First-principles data

[r²SCAN] tetragonal Zr-V compound ZrV (space group #129): maximum local spin magnetic moment μ_spin within a sphere = 1.88 μB
[r2SCAN+U+rVV10] monoclinic Fe₂SbCl₈ (space group #12): maximum local spin magnetic moment μ_spin within a sphere = 3.59 μB
[r²SCAN] La2FePt3Si4 (space group P-4m2): maximum local spin magnetic moment μ_spin within a sphere = 2.67 μB
[r²SCAN] TiCoIrAl (space group F-43m): maximum local spin magnetic moment μ_spin within a sphere = 1.42 μB
[r2SCAN+U] Mg2Mn3O7 (space group P-1): maximum local spin magnetic moment μ_spin within a sphere = 3.25 μB
[r²SCAN] tetragonal Y-Pd-Zn compound Y₆PdZn (space group #139): maximum local spin magnetic moment μ_spin within a sphere = 0.46 μB
[r2SCAN+rVV10] tetragonal cadmium manganese aluminum selenide (CdMnAl₄Se₈) (space group #81): maximum local spin magnetic moment μ_spin within a sphere = 4.32 μB
[r2SCAN+U] monoclinic SrNi₂(PO₄)₂·2H₂O (space group #12): maximum local spin magnetic moment μ_spin within a sphere = 1.72 μB, stabilization energy of the best altermagnetic state over the best competing magnetic state = -4.8 meV per magnetic atom
[r²SCAN] rhombohedral lithium osmium oxide (Li₆OsO₆) (space group #148): maximum local spin magnetic moment μ_spin within a sphere = 0.89 μB
[r²SCAN] triclinic silver ruthenium oxide (AgRuO₄) (space group #2): maximum local spin magnetic moment μ_spin within a sphere = 0.57 μB
[r2SCAN+rVV10] monoclinic CsGd₃CCl₆ (space group #12): maximum local spin magnetic moment μ_spin within a sphere = 7.00 μB
[r²SCAN] orthorhombic V-Cr-Ir compound VCr₂Ir₃ (space group #65): maximum local spin magnetic moment μ_spin within a sphere = 2.53 μB
[r2SCAN+U] Zn3MnO4 (space group I-42m): maximum local spin magnetic moment μ_spin within a sphere = 4.04 μB
[r²SCAN] tetragonal Mg-V-Pt compound Mg₂VPt₉ (space group #123): maximum local spin magnetic moment μ_spin within a sphere = 1.09 μB
[r2SCAN+U] monoclinic yttrium copper oxide (Y₂Cu₂O₅) (space group #12): maximum local spin magnetic moment μ_spin within a sphere = 0.57 μB
[r²SCAN] trigonal Mn-Co-Ga compound MnCo₃Ga₂ (space group #164): maximum local spin magnetic moment μ_spin within a sphere = 3.15 μB
[r²SCAN] monoclinic GdMoO₄F (space group #14): maximum local spin magnetic moment μ_spin within a sphere = 6.85 μB, stabilization energy of the best altermagnetic state over the best competing magnetic state = -0.2 meV per magnetic atom
[r²SCAN] orthorhombic titanium palladium antimonide (Ti₆Pd₅Sb) (space group #65): maximum local spin magnetic moment μ_spin within a sphere = 0.72 μB
[r²SCAN] trigonal lithium palladium iridium fluoride (LiPdIrF₆) (space group #163): maximum local spin magnetic moment μ_spin within a sphere = 1.35 μB, mean spin splitting ⟨ΔE_s⟩ of the filled bands (topmost 1 eV) = 0.011 eV, average spin splitting in the lowest 1 eV of unoccupied states = 0.004 eV, stabilization energy of the best altermagnetic state over the best competing magnetic state = 6.6 meV per magnetic atom
[r²SCAN] ZnScCrS4 (space group Imma): maximum local spin magnetic moment μ_spin within a sphere = 2.76 μB, stabilization energy of the best altermagnetic state over the best competing magnetic state = -25 meV per magnetic atom
[r²SCAN] tetragonal europium platinum silicide (EuPt₂Si₂) (space group #129): maximum local spin magnetic moment μ_spin within a sphere = 6.70 μB
[r²SCAN] monoclinic Mn-Pt-Al compound MnPt₆Al₅ (space group #12): maximum local spin magnetic moment μ_spin within a sphere = 4.06 μB
[r2SCAN+rVV10] VTe3 (space group Cmcm): maximum local spin magnetic moment μ_spin within a sphere = 1.06 μB
[r²SCAN] monoclinic La-Y-In compound La₅Y₂In₄ (space group #10): maximum local spin magnetic moment μ_spin within a sphere = 0.31 μB